DFT (LDA) run on Y5Sc3O4 in C2 (remark: doubtful: it includes the strain energy of another functional's geometry) finished: energy of mixing from Sc2O and Y2O in the I41/amd structure = 47.60 meV/atom